Simulation summary

At the PET-OMAD-S+D3(BJ) (machine-learned potential) level, Cl4 Cu1 Ga1 (P2/m) shows a lowest ω_opt(Γ) (< 0 if imaginary) of -34.08 1/cm.
At the PET-OMAD-S+D3(BJ) (machine-learned potential) level, Hf1 S1 Se1 (P3m1) ((0001) in-plane biaxial strain of +1.5%) shows a lowest ω_opt(Γ) (< 0 if imaginary) of 112.6 1/cm.
At the PET-OMat-S (machine-learned potential) level, barium tritelluride (BaTe₃) (P4̄2₁m) (uniaxial [100] strain of +1.2%) shows a lowest ω_opt(Γ) (< 0 if imaginary) of 10.27 1/cm.
At the PET-OMAD-S (machine-learned potential) level, In3 Rb1 Se2 (P6/mmm) shows a lowest ω_opt(Γ) (< 0 if imaginary) of -50.05 1/cm.
According to PET-MAD-S 1.6 (machine-learned potential), S5 Ta1 V1 (I4mm) has a lowest ω_opt(Γ) (< 0 if imaginary) of -88.43 1/cm.
According to PBEsol, a sheet of indium monosulfide (InS) (uniaxial strain of +4.5% parallel to the shortest primitive vector) has a lowest ω_opt(Γ) (< 0 if imaginary) of 42.15 1/cm.
At the SevenNet-0 (machine-learned potential) level, L10 CoNi (P = 5 GPa) shows a lowest ω_opt(Γ) (< 0 if imaginary) of 191.5 1/cm.
According to PET-MAD-S 1.6 (machine-learned potential), a sheet of germanium diiodide (GeI₂) has a lowest ω_opt(Γ) (< 0 if imaginary) of 59.14 1/cm.
At the LDA level, niobium ditelluride (NbTe₂) (P6₃/mmc) shows a lowest ω_opt(Γ) (< 0 if imaginary) of 33.00 1/cm.
At the MACE-MPA-0 (machine-learned potential) level, 2H-silicon carbide ((112̄0) in-plane biaxial strain of +1%) shows a lowest ω_opt(Γ) (< 0 if imaginary) of 259.1 1/cm.
According to PBEsol, Ca2 O6 Sn1 Zr1 (Fm3̄m) has a lowest ω_opt(Γ) (< 0 if imaginary) of -232.1 1/cm.
At the PBEsol+SOC level, a sheet of PtSe2 (+1% uniaxial strain in its plane, at right angles to a shortest lattice vector) shows a lowest ω_opt(Γ) (< 0 if imaginary) of 175.6 1/cm.
At the PBE level, Si2GeSn (P3m1) shows a lowest ω_opt(Γ) (< 0 if imaginary) of 57.62 1/cm.
At the MEAM (force field) level, dhcp Al (P63/mmc) (at 3 GPa) shows a lowest ω_opt(Γ) (< 0 if imaginary) of 98.07 1/cm.
According to SevenNet-l3i5 (machine-learned potential), Ga2 Li1 Ni1 (Fm3̄m) has a lowest ω_opt(Γ) (< 0 if imaginary) of 109.5 1/cm.
At the rVV10 level, AgNO2 (Imm2) (+2.4% uniaxial strain along [100], other dimensions held) shows a lowest ω_opt(Γ) (< 0 if imaginary) of 52.34 1/cm.
At the PBEsol level, lanthanum disilicide (LaSi₂) (P6/mmm) shows a lowest ω_opt(Γ) (< 0 if imaginary) of 91.66 1/cm.
According to LDA, Br4 Pd1 Pt1 (Pc) has a lowest ω_opt(Γ) (< 0 if imaginary) of 47.72 1/cm.
According to PBE, Hg1 S1 Te1 Zn1 (R3m) has a lowest ω_opt(Γ) (< 0 if imaginary) of 22.38 1/cm.
At the PBEsol level, Sn2Ge3Si3 (P3m1) (at 4 GPa) shows a lowest ω_opt(Γ) (< 0 if imaginary) of 31.48 1/cm.
According to PBEsol, CdHgTe2 (P3m1) has a lowest ω_opt(Γ) (< 0 if imaginary) of 22.49 1/cm.
At the LDA level, Sn2GeSi (P-4m2) shows a lowest ω_opt(Γ) (< 0 if imaginary) of 62.81 1/cm.
According to MACE-MPA-0 (machine-learned potential), Eu1 Ga6 Na1 (P4/mmm) has a lowest ω_opt(Γ) (< 0 if imaginary) of -27.27 1/cm.
At the PET-OMat-S (machine-learned potential) level, RbSn2PCl6 (P4/mmm) shows a lowest ω_opt(Γ) (< 0 if imaginary) of 32.38 1/cm.